Calculated properties

When the (110) facet of ordered In$_{0.5}$Al$_{0.5}$Se in P$\bar{1}$, triclinic (14.1 Å slab) is calculated with r²SCAN, the conduction band minimum below the vacuum level is 3.9 eV.
When the (010) facet of GeSiC in Cm, monoclinic (9.9 Å slab) is calculated with optB88-vdW (remark: doubtful: the cells may differ in a second way, such as a distortion that only some of them made, so their differences needn't come from the stated change), the near-Fermi-level density of states (DOS, window half-width ≈ 0.2 eV) is 0.166 states/eV per atom.
When the (010) facet of Mo$_{2}$N$_{3}$ in Cm, monoclinic (8.5 Å slab) is calculated with optB88-vdW, the electron work function is 4.5 eV.
We ran HSE on a Sb substitutional on Sn ($\mathrm{Sb_{Sn}}$) (next to 2 Ge and 2 Sn) in ordered Sn$_{0.5}$Ge$_{0.25}$Si$_{0.25}$ in I2$_{1}$2$_{1}$2$_{1}$, orthorhombic (substitution level 1/16) and found that its theoretical energy of the lowest unoccupied state relative to the highest occupied state is 0.000 eV.
We ran HSE on the (100) surface of MgHgTe2 in Pmn21 (11.5 Å film) and found that its ⟨d$_{NN}$⟩ is 2.769 Å, its film thickness (nucleus to nucleus) is 9.712 Å and its smallest interatomic separation is 2.733 Å.
We ran HSE on a Co substitutional on Cu ($\mathrm{Co_{Cu}}$) in T′-lanthanum copper oxide (substitution level 1/5) and found that its near-Fermi-level density of states (DOS, window half-width ≈ 0.4 eV) is 0.044 states/eV per atom, its electron spin polarization in an energy window around E$_{F}$ is -99.90 %, its total magnetic moment per cell is 5 Bohr magnetons and its largest single-site spin moment (m$_{max}$) is 1.913 Bohr magnetons.
When the (010) facet of Sc$_{6}$Au$_{5}$Ag in Cmmm, orthorhombic (14.3 Å slab) is calculated with r2SCAN+SOC, the electron work function is 3.7 eV.
We ran r²SCAN on the (110) facet of Hf$_{5}$Pd$_{3}$ in P4/mmm, tetragonal (9.1 Å slab) and found that its electron work function is 3.9 eV.
We ran r2SCAN+SOC on neutral Mg on the Pt site ($\mathrm{Mg_{Pt}}$) (site 3 of 5) in Mg$_{3}$ScPt$_{12}$ in P4/mmm, tetragonal (supercell size: 32 atoms, reference: pure elements) (remark: doubtful: it includes the strain energy of another functional's geometry) and found that its E$_{f}$ is -0.7 eV.
When the (100) facet of Ca$_{2}$ZnN$_{2}$ in I4/mmm, tetragonal (3.6 Å slab) is calculated with r²SCAN, the conduction band minimum below the vacuum level is 1.3 eV.
We ran PET-OMAD-S (machine-learned potential) on ordered Cd$_{0.2}$Hg$_{0.2}$Mg$_{0.3}$Zn$_{0.3}$Se in Pm, monoclinic and found that its transverse sound velocity v$_{t}$ of the polycrystalline aggregate is 1.759 km/s and its Debye temperature Θ$_{D}$ from the average sound velocity is 199.1 K.
We ran r²SCAN on LaPdNiGe$_{2}$ in P4/nmm, tetragonal and found that its heat of formation is -0.8 eV/atom.